Computed values

At the DFT-r2SCAN level, an O vacancy with added S near the interface of amorphous HfO2 on amorphous SiO2 (0.3 Å into the amorphous HfO2 from interface 1) (remark: one site in one model; the glass itself may hold the carrier; includes a wider rearrangement of the stack; the same calculation in HSE06 missed its lab check) shows a transition level above valence band of amorphous HfO2 (+2/0) of 0.79 eV.